Computed values

With r2SCAN, we obtain for an added helium atom in amorphous WN (mean over cells, at the highest saddle of the easiest endless path) (remark: a learned potential made the glass) a distance from He to the nearest host atom of 1.88 Å and a coordination number of He of 4.7.